Simulation summary

With PET-MAD-S 1.6 (machine-learned potential), we obtain for lead magnesium sulfide (Pb3MgS4) (P4/mmm, no. 123) a Voigt–Reuss–Hill shear modulus of 26.66 GPa, an isotropic Young's modulus in the Voigt–Reuss–Hill (VRH) scheme of 69.21 GPa, an elastic stiffness coefficient c11 of 93.40 GPa, an elastic stiffness coefficient c12 of 56.11 GPa, an elastic stiffness coefficient c13 of 22.58 GPa and an elastic stiffness coefficient c33 of 124.1 GPa. With PET-OMat-S (machine-learned potential), we obtain for TiV3W8 intermetallic (P-4m2, no. 115) a Voigt–Reuss–Hill shear modulus of 73.04 GPa, an isotropic Young's modulus in the Voigt–Reuss–Hill (VRH) scheme of 196.5 GPa, an elastic stiffness coefficient c11 of 317.8 GPa, an elastic stiffness coefficient c12 of 140.6 GPa, an elastic stiffness coefficient c13 of 174.8 GPa and an elastic stiffness coefficient c33 of 283.4 GPa. Calculations on GeGaSbSe (P3m1) with PET-OMat-S+D3(BJ) (machine-learned potential) yield a Voigt–Reuss–Hill shear modulus of 21.98 GPa, an isotropic Young's modulus in the Voigt–Reuss–Hill (VRH) scheme of 54.32 GPa, an elastic stiffness coefficient c11 of 84.16 GPa, an elastic stiffness coefficient c12 of 22.28 GPa, an elastic stiffness coefficient c13 of 19.35 GPa and an elastic stiffness coefficient c33 of 39.17 GPa. Calculations on rock-salt tin(II) selenide (Fm-3m, no. 225) (initial structure: rock salt) with r²SCAN+rVV10 yield a Voigt–Reuss–Hill shear modulus of 33.39 GPa, an isotropic Young's modulus in the Voigt–Reuss–Hill (VRH) scheme of 83.93 GPa, a ΔE (vs. Cmcm phase) of 14.87 meV atom⁻¹, a Poisson's ratio (Voigt–Reuss–Hill average) of 0.257, a longitudinal acoustic velocity (polycrystalline average) of 4.072 km/s and a transverse acoustic velocity v_T in polycrystalline form of 2.330 km/s. As measured, SnSe (Pnma) has a shear modulus of 9.7 GPa (ultrasonic pulse echo), a longitudinal speed of sound of 2730 m/s, or 2.73 km/s (ultrasonic pulse echo) and a transverse speed of sound of 1250 m/s, or 1.25 km/s (ultrasonic pulse echo). As measured, SnSe (α, Pnma) has a Young's modulus of 39 GPa and a Poisson's ratio of 0.22. With MACE-MPA-0 (machine-learned potential), we obtain for Sc3Ni2Ag intermetallic (P4/mmm, no. 123) (in the unit cell of Sc3Pd2Ag) a Voigt–Reuss–Hill shear modulus of 32.23 GPa, an isotropic Young's modulus in the Voigt–Reuss–Hill (VRH) scheme of 82.75 GPa, an elastic stiffness coefficient c11 of 111.9 GPa, an elastic stiffness coefficient c12 of 34.57 GPa, an elastic stiffness coefficient c13 of 42.54 GPa and an elastic stiffness coefficient c33 of 110.7 GPa. Calculations on B3AlAs4 (Amm2, no. 38) with DFT-PBEsol yield a Voigt–Reuss–Hill shear modulus of 80.23 GPa, an isotropic Young's modulus in the Voigt–Reuss–Hill (VRH) scheme of 193.9 GPa, a Poisson's ratio (Voigt–Reuss–Hill average) of 0.208, a Vickers hardness predicted by an empirical model of 12.12 GPa and a longitudinal acoustic velocity (polycrystalline average) of 6.823 km/s. Calculations on francium lithium mercury telluride (FrLiHgTe2) (I-4m2, no. 119) with PET-MAD-S 1.6 (machine-learned potential) yield a Voigt–Reuss–Hill shear modulus of 12.39 GPa, an isotropic Young's modulus in the Voigt–Reuss–Hill (VRH) scheme of 31.16 GPa, an elastic stiffness coefficient c11 of 42.88 GPa, an elastic stiffness coefficient c12 of 5.96 GPa, an elastic stiffness coefficient c13 of 14.35 GPa and an elastic stiffness coefficient c33 of 38.17 GPa. Calculations on lead cadmium tin selenide (PbCdSnSe3) (P3m1, no. 156) with PET-OMAD-S (machine-learned potential) yield a Voigt–Reuss–Hill shear modulus of 23.01 GPa, an isotropic Young's modulus in the Voigt–Reuss–Hill (VRH) scheme of 60.56 GPa, an elastic stiffness coefficient c11 of 81.77 GPa, an elastic stiffness coefficient c12 of 39.16 GPa, an elastic stiffness coefficient c13 of 43.11 GPa and an elastic stiffness coefficient c33 of 79.86 GPa. With PET-OMat-S (machine-learned potential), we obtain for NbPSe (P4/nmm) a Voigt–Reuss–Hill shear modulus of 35.18 GPa, an isotropic Young's modulus in the Voigt–Reuss–Hill (VRH) scheme of 87.29 GPa, an elastic stiffness coefficient c11 of 155.2 GPa, an elastic stiffness coefficient c12 of 55.70 GPa, an elastic stiffness coefficient c13 of 22.61 GPa and an elastic stiffness coefficient c33 of 60.37 GPa. With PET-OMat-S+D3(BJ) (machine-learned potential), we obtain for Cd3Zn3S2Te4 (Pm, no. 6) a Voigt–Reuss–Hill shear modulus of 17.39 GPa, an isotropic Young's modulus in the Voigt–Reuss–Hill (VRH) scheme of 46.55 GPa, a Poisson's ratio (Voigt–Reuss–Hill average) of 0.338, a longitudinal acoustic velocity (polycrystalline average) of 3.609 km/s, a transverse acoustic velocity v_T in polycrystalline form of 1.785 km/s and a Debye temperature from elastic constants of 196.2 K. Calculations on Au2Ag6Bi intermetallic (Immm, no. 71) with DFT-r2SCAN yield a Voigt–Reuss–Hill shear modulus of 22.23 GPa, an isotropic Young's modulus in the Voigt–Reuss–Hill (VRH) scheme of 61.91 GPa, a Poisson's ratio (Voigt–Reuss–Hill average) of 0.392, a longitudinal acoustic velocity (polycrystalline average) of 3.198 km/s, a transverse acoustic velocity v_T in polycrystalline form of 1.346 km/s and a Debye temperature from elastic constants of 170.5 K. With MACE-MPA-0 (machine-learned potential), we obtain for strontium cadmium phosphide (SrCd2P2) (P-3m1, no. 164) a Voigt–Reuss–Hill shear modulus of 29.30 GPa, an isotropic Young's modulus in the Voigt–Reuss–Hill (VRH) scheme of 74.99 GPa, an elastic stiffness coefficient c11 of 104.8 GPa, an elastic stiffness coefficient c12 of 42.84 GPa, an elastic stiffness coefficient c13 of 33.58 GPa and an elastic stiffness coefficient c33 of 85.41 GPa. Calculations on BaAgNiAl5 intermetallic (Imm2, no. 44) with PET-OMat-S (machine-learned potential) yield a Voigt–Reuss–Hill shear modulus of 42.99 GPa, an isotropic Young's modulus in the Voigt–Reuss–Hill (VRH) scheme of 105.7 GPa, a Poisson's ratio (Voigt–Reuss–Hill average) of 0.230, a longitudinal acoustic velocity (polycrystalline average) of 5.152 km/s, a transverse acoustic velocity v_T in polycrystalline form of 3.052 km/s and a Debye temperature from elastic constants of 372.4 K. Calculations on Ru6CoNi3 intermetallic (P4mm, no. 99) with SevenNet-l3i5 (machine-learned potential) yield a Voigt–Reuss–Hill shear modulus of 82.42 GPa, an isotropic Young's modulus in the Voigt–Reuss–Hill (VRH) scheme of 221.3 GPa, an elastic stiffness coefficient c11 of 394.6 GPa, an elastic stiffness coefficient c12 of 151.7 GPa, an elastic stiffness coefficient c13 of 186.2 GPa and an elastic stiffness coefficient c33 of 287.6 GPa. Calculations on ZnInAsS (R3m) (on the lattice of CdInAsS) with DFT-PBEsol yield a Voigt–Reuss–Hill shear modulus of 23.63 GPa, an isotropic Young's modulus in the Voigt–Reuss–Hill (VRH) scheme of 58.41 GPa, an elastic stiffness coefficient c11 of 68.11 GPa, an elastic stiffness coefficient c12 of 24.01 GPa, an elastic stiffness coefficient c13 of 15.52 GPa and an elastic stiffness coefficient c33 of 85.50 GPa. Calculations on Ga6AlN2P5 (Cm, no. 8) with PET-OMat-S (machine-learned potential) yield a Voigt–Reuss–Hill shear modulus of 55.95 GPa, an isotropic Young's modulus in the Voigt–Reuss–Hill (VRH) scheme of 138.8 GPa, a Poisson's ratio (Voigt–Reuss–Hill average) of 0.240, a Vickers hardness predicted by an empirical model of 8.449 GPa, a longitudinal acoustic velocity (polycrystalline average) of 6.261 km/s and a transverse acoustic velocity v_T in polycrystalline form of 3.659 km/s. Calculations on rubidium palladium platinum oxide (Rb2PdPtO4) (C2, no. 5) (C2 ordering) with SevenNet-0 (machine-learned potential) yield a Voigt–Reuss–Hill shear modulus of 11.36 GPa, an isotropic Young's modulus in the Voigt–Reuss–Hill (VRH) scheme of 30.22 GPa, a largest normal-mode wavenumber at the simulation cell's Brillouin-zone center of 542.3 cm-1, an E − E(Amm2 ordering) of 9.690 meV atom⁻¹, a Poisson's ratio (Voigt–Reuss–Hill average) of 0.330 and a longitudinal acoustic velocity (polycrystalline average) of 3.013 km/s. Calculations on Hg2SiTe4 (I-42m, no. 121) with DFT-r2SCAN yield a Voigt–Reuss–Hill shear modulus of 12.80 GPa, an isotropic Young's modulus in the Voigt–Reuss–Hill (VRH) scheme of 32.93 GPa, an elastic stiffness coefficient c11 of 40.05 GPa, an elastic stiffness coefficient c12 of 13.84 GPa and an elastic stiffness coefficient c13 of 22.38 GPa. Calculations on Y4PtAl3 (Pmm2) with MACE-MPA-0 (machine-learned potential) yield a Voigt–Reuss–Hill shear modulus of 25.56 GPa, an isotropic Young's modulus in the Voigt–Reuss–Hill (VRH) scheme of 66.83 GPa, a Poisson's ratio (Voigt–Reuss–Hill average) of 0.307, a longitudinal acoustic velocity (polycrystalline average) of 4.120 km/s, a transverse acoustic velocity v_T in polycrystalline form of 2.172 km/s and a Debye temperature from elastic constants of 249.9 K. Calculations on cobalt phosphosulphide (CoPS) (Pmn2_1, no. 31) with PET-OMat-S (machine-learned potential) yield a Voigt–Reuss–Hill shear modulus of 103.6 GPa, an isotropic Young's modulus in the Voigt–Reuss–Hill (VRH) scheme of 251.0 GPa, a ΔE (vs. Pca21 phase) of 19.30 meV atom⁻¹, a Poisson's ratio (Voigt–Reuss–Hill average) of 0.211, a longitudinal acoustic velocity (polycrystalline average) of 7.551 km/s and a transverse acoustic velocity v_T in polycrystalline form of 4.568 km/s. With SevenNet-0 (machine-learned potential), we obtain for TiCo7 intermetallic (Fm-3m, no. 225) a Voigt–Reuss–Hill shear modulus of 63.67 GPa, an isotropic Young's modulus in the Voigt–Reuss–Hill (VRH) scheme of 169.2 GPa, an elastic stiffness coefficient c11 of 211.2 GPa, an elastic stiffness coefficient c12 of 141.7 GPa, an elastic stiffness coefficient c44 of 95.42 GPa and a Poisson's ratio (Voigt–Reuss–Hill average) of 0.329. Calculations on Mn2Sn intermetallic (P-62m, no. 189) with MACE-MPA-0 (machine-learned potential) yield a Voigt–Reuss–Hill shear modulus of 33.84 GPa, an isotropic Young's modulus in the Voigt–Reuss–Hill (VRH) scheme of 89.46 GPa, an elastic stiffness coefficient c11 of 137.5 GPa, an elastic stiffness coefficient c12 of 79.09 GPa, an elastic stiffness coefficient c13 of 54.26 GPa and an elastic stiffness coefficient c33 of 113.4 GPa. Calculations on UNiSn5 intermetallic (P4/mmm, no. 123) with PET-OMat-S (machine-learned potential) yield a Voigt–Reuss–Hill shear modulus of 17.05 GPa, an isotropic Young's modulus in the Voigt–Reuss–Hill (VRH) scheme of 47.02 GPa, an elastic stiffness coefficient c11 of 83.17 GPa, an elastic stiffness coefficient c12 of 63.48 GPa, an elastic stiffness coefficient c13 of 47.83 GPa and an elastic stiffness coefficient c33 of 97.19 GPa. With DFT-PBEsol, we obtain for sodium cadmium bromide (NaCdBr3) (R-3, no. 148) a Voigt–Reuss–Hill shear modulus of 7.83 GPa, an isotropic Young's modulus in the Voigt–Reuss–Hill (VRH) scheme of 21.23 GPa, an elastic stiffness coefficient c11 of 38.39 GPa, an elastic stiffness coefficient c12 of 22.71 GPa and an elastic stiffness coefficient c13 of 17.77 GPa. With MACE-MPA-0 (machine-learned potential), we obtain for ordered Cd0.8Mg0.2Se (I-4, no. 82) a Voigt–Reuss–Hill shear modulus of 13.49 GPa, an isotropic Young's modulus in the Voigt–Reuss–Hill (VRH) scheme of 36.34 GPa, an elastic stiffness coefficient c11 of 54.10 GPa, an elastic stiffness coefficient c12 of 30.12 GPa, an elastic stiffness coefficient c13 of 34.72 GPa and an elastic stiffness coefficient c33 of 49.69 GPa. Calculations on Nb3Cr2Mo4 intermetallic (P-3m1, no. 164) (in the unit cell of Nb3W2Mo4) with DFT-r2SCAN yield a Voigt–Reuss–Hill shear modulus of 73.55 GPa, an isotropic Young's modulus in the Voigt–Reuss–Hill (VRH) scheme of 194.2 GPa, an elastic stiffness coefficient c11 of 274.1 GPa, an elastic stiffness coefficient c12 of 120.2 GPa, an elastic stiffness coefficient c13 of 147.0 GPa and an elastic stiffness coefficient c33 of 245.0 GPa. Calculations on niobium ruthenium nickel silicide (NbRuNiSi3) (R3m, no. 160) with PET-OMat-S (machine-learned potential) yield a Voigt–Reuss–Hill shear modulus of 47.28 GPa, an isotropic Young's modulus in the Voigt–Reuss–Hill (VRH) scheme of 129.5 GPa, an elastic stiffness coefficient c11 of 209.4 GPa, an elastic stiffness coefficient c12 of 122.8 GPa, an elastic stiffness coefficient c13 of 146.1 GPa and an elastic stiffness coefficient c33 of 263.2 GPa. Calculations on Yb6O6SeS2 (P-31m) with DFT-r2SCAN (remark: 4f levels left out) yield a Voigt–Reuss–Hill shear modulus of 77.10 GPa, an isotropic Young's modulus in the Voigt–Reuss–Hill (VRH) scheme of 194.9 GPa, an elastic stiffness coefficient c11 of 233.1 GPa, an elastic stiffness coefficient c12 of 99.04 GPa and an elastic stiffness coefficient c13 of 84.90 GPa. Calculations on NbTiIr6 intermetallic (P-6m2, no. 187) with PET-OMAD-S (machine-learned potential) yield a Voigt–Reuss–Hill shear modulus of 166.3 GPa, an isotropic Young's modulus in the Voigt–Reuss–Hill (VRH) scheme of 425.1 GPa, an elastic stiffness coefficient c11 of 549.5 GPa, an elastic stiffness coefficient c12 of 221.1 GPa, an elastic stiffness coefficient c13 of 177.9 GPa and an elastic stiffness coefficient c33 of 622.4 GPa. Calculations on MnTaNb (P3m1) with MACE-MPA-0 (machine-learned potential) yield a Voigt–Reuss–Hill shear modulus of 50.74 GPa, an isotropic Young's modulus in the Voigt–Reuss–Hill (VRH) scheme of 139.7 GPa, an elastic stiffness coefficient c11 of 231.7 GPa, an elastic stiffness coefficient c12 of 165.2 GPa, an elastic stiffness coefficient c13 of 158.1 GPa and an elastic stiffness coefficient c33 of 272.7 GPa. Calculations on gadolinium indium oxide (Gd3In5O12) (Ia-3d, no. 230) with PET-OMat-S (machine-learned potential) yield a Voigt–Reuss–Hill shear modulus of 50.13 GPa, an isotropic Young's modulus in the Voigt–Reuss–Hill (VRH) scheme of 132.2 GPa, an elastic stiffness coefficient c11 of 185.8 GPa, an elastic stiffness coefficient c12 of 89.72 GPa, an elastic stiffness coefficient c44 of 51.58 GPa and a Poisson's ratio (Voigt–Reuss–Hill average) of 0.319. Calculations on Cr2Ru3Rh3Hg4 intermetallic (Pmmm, no. 47) with MACE-MPA-0 (machine-learned potential) yield a Voigt–Reuss–Hill shear modulus of 50.10 GPa, an isotropic Young's modulus in the Voigt–Reuss–Hill (VRH) scheme of 135.1 GPa, a Poisson's ratio (Voigt–Reuss–Hill average) of 0.348, a longitudinal acoustic velocity (polycrystalline average) of 4.055 km/s, a transverse acoustic velocity v_T in polycrystalline form of 1.955 km/s and a Debye temperature from elastic constants of 259.5 K.